| Crystal | Space group | System | Theory | Remark | Result | experiment |
|---|---|---|---|---|---|---|
| Si-doped rocksalt Al0.75Sc0.25N with Si on 18.8% of cation sites and charge-compensating cation vacancies on 6.25% | - | relaxed lattice parameters and positions (zero stress), one Al24Sc12Si9N48 SQS, no configurational averaging | r2SCAN+rVV10 | - | cell volume per cation 17.99 Å^3 | - |
| H/Si(110) (H-capped everywhere but the reacting site) | - | band of the Si-H stretch of SiH2 bonded to Cl and Si (2 modes per cell) at the reacting site before the step SiH2Cl* → SiH* + HCl(g) (at two bonded surface atoms (Si-SiH2Cl and Si-H)), cell area 1.3 nm² | r2SCAN+rVV10 | - | ω_harm (lowest mode of the band) 2210 cm⁻¹; harmonic vibrational frequency of the band's highest mode 2242 cm⁻¹ | - |
| Pd2Si | P-62m | unsupported Ø 0.45 nm nanowire with [0001] axial orientation, made, 4 atoms/cell, cell formula Pd2Si2 | r2SCAN meta-GGA | partly reconstructed from the ideal cut; another spin state competes | computed band gap energy E_g 0.47 eV | undoped Pd2Si (P-62m): band gap = 0 eV (a metal, no gap) |
| amorphous SiO2 with 4.1 OH per nm² | - | HfCl4 adsorbed on a full inhibitor layer of 1,3-dimethylimidazol-2-ylidene (bound by IMe + H* → C5H9N2*; 0.7 per nm²), 1.45 nm² cell | transition-state theory on rev-vdW-DF2//r2SCAN+rVV10 | not checked against measurements; one patch of a glass that a learned potential made; the slab has a lower form; with estimated vibrations | molecular desorption activation energy from the local Arrhenius slope at 250 °C 1.98 eV; log10 of the rate constant for non-dissociative desorption in s⁻¹ at 150 °C -5.6; log10 of the rate constant for non-dissociative desorption in s⁻¹ at 250 °C -1.1; log10 of the rate constant for non-dissociative desorption in s⁻¹ at 350 °C 2.0 | - |